Calculated properties

compound, space group, theory, result
TlAm2I6, P-31m, HSE, theoretical gap of one spin 4.17 eV
orthorhombic Bi₂CaO₄, Fdd2, r²SCAN shifted to the HSE06 gap, theoretical onset above band gap 0.12 eV; onset of direct absorption at 10 per μm 3.29 eV; direct absorption at 589 nm 0.00 per μm; efficiency of an ideal solar cell 0.5 μm thick by direct absorption 14.2 %
orthorhombic Cm₄Rh₃Cu, Pmm2, r²SCAN, plasma frequency 2.90 eV; rms Fermi velocity 3.45 ×10⁵ m/s; resistivity times mean free path 21.8 ×10⁻¹⁶ Ω m²; lowest plasma frequency 2.59 eV; highest plasma frequency 3.27 eV; resistivity times mean free path along best axis 17.6 ×10⁻¹⁶ Ω m²
orthorhombic AlScZn₂, Ama2, r²SCAN, mean Bader charge (Sc) 1.40 e; mean Bader charge (Zn) -0.62 e; mean Bader charge (Al) -0.15 e
Fe2(TeO3)Cl2, P21/m, r²SCAN+U+rVV10, largest spin moment within a sphere 3.41 μB; best other order less best altermagnet -11 meV per magnetic atom
rhombohedral BNiPt₃, R3̄m, r²SCAN, states at Fermi level with spin-orbit coupling 0.31 per eV per atom; cohesive energy with spin-orbit coupling 5.37 eV/atom
monoclinic C₇H₆Br₂N₄Zn, P2₁/c, r²SCAN+rVV10, bulk over shear modulus 2.30; longitudinal sound speed 3.27 km/s; transverse sound speed 1.72 km/s; mean sound speed 1.92 km/s; Debye temperature 245 K; minimum lattice thermal conductivity 0.69 W/(m K)
Rh2TiGa, Fm-3m, r²SCAN, energy of formation -0.92 eV/atom
ZrAg5, C2/m, r²SCAN, reflectance (450 nm) 55 %; reflectance (550 nm) 60 %; reflectance (633 nm) 63 %; reflectance (650 nm) 63 %
orthorhombic F₄K₂Pb, Pbam, r²SCAN, r2SCAN gap without the coupling 4.22 eV
Ba8RhAs3I4, R-3m, r²SCAN+rVV10, mean Bader charge (Ba) 1.31 e; mean Bader charge (Rh) -1.62 e; mean Bader charge (As) -1.85 e; mean Bader charge (I) -0.82 e
monoclinic K₂NpS₆U₂, C2/m, r²SCAN+rVV10, "sizes of spin moments (with spin-orbit coupling, U) 2.15 μB; sizes of spin moments (with spin-orbit coupling, Np) 3.43 μB; net spin moment (with spin-orbit coupling) 8.63 μB per formula unit"
ZnMoO4, P21/c, r²SCAN, distance to the next valence band 0.00 eV
tetragonal In₅PaRh, P4/mmm, r²SCAN, "electrons per atom (filled shells, In 5s) 1.0; band centre from the Fermi level (filled shells, In 5s) -5.72 eV; electrons per atom (filled shells, In 5p) 1.8; band centre from the Fermi level (filled shells, In 5p) -3.13 eV"
monoclinic NiSn₂Y₈, C2/m, r²SCAN, "electrons per atom (filled shells, Sn 5p) 3.2; band centre from the Fermi level (filled shells, Sn 5p) -2.33 eV"
tetragonal Pt₂SiSnSr, P4/nmm, r²SCAN, mean Bader charge (Sr) 1.43 e; mean Bader charge (Pt) -1.37 e; mean Bader charge (Sn) 0.38 e; mean Bader charge (Si) 0.93 e